According to r2SCAN+rVV10, Zr(NEtMe)4 adsorbed on bare TiN(111), ending in Ti (coverage 0.68 × 10¹⁴ cm⁻², molecular state) (remark: the slab's magnetism is unchecked; the slab's magnetism is probably much exaggerated; at best metastable, as a reacted form is lower in r2SCAN+rVV10) has a shortest C-Ti bond length between adsorbate and surface of 2.67 Å, a shortest N-Ti bond length between adsorbate and surface of 2.24 Å, a shortest H-Ti bond length between adsorbate and surface of 2.18 Å, a largest change in d(Zr–N) from the free to the adsorbed molecule of 0.165 Å, a largest change in d(C–H) from the free to the adsorbed molecule of 0.025 Å and a largest change in d(C–N) from the free to the adsorbed molecule of 0.020 Å.